Compound, Space group, Method, Remark, Enthalpy of formation [eV/atom]
BaMgY2O5 (barium magnesium yttrium oxide), "Immm, no. 71", LDA, doubtful: it includes the strain energy of another functional's geometry, -3.5